Formula  Space group  Method  Bulk modulus [GPa]
Ac$_{3}$Ba$_{2}$AsS$_{4}$  I4/mmm  DFT (r2SCAN)  60